| crystal | space group | method | remark | intrinsic Seebeck coefficient at 600 K with DOS scattering [uV/K] | intrinsic Seebeck coefficient at 900 K with DOS scattering [uV/K] |
|---|---|---|---|---|---|
| Ag3VSeS3 | R3m, no. 160 | r²SCAN + spin-orbit coupling | The undoped crystal's own electrons and holes change the coefficient by 10 μV/K or more up to 10¹⁸ per cm³ at 600 K and up to 10¹⁹ at 900 K, and the second set's often at heavier doping and lower temperature too. Those values hang on the gap, and on giving electrons and holes the same relaxation time. r2SCAN usually makes a gap too narrow. HSE06 gives these bands a gap of 1.67 eV | 714 | 494 |